DFT results

crystal & space group & method & absolute c-axis piezoelectric strain coefficient d_33 [pC/N] \\
\hline
27R-SiC & R3m & r2SCAN, for one domain at 0 K & 0.2 \\
rhombohedral BiFeO3 & - & r2SCAN+U, for one domain at 0 K & 17.1 \\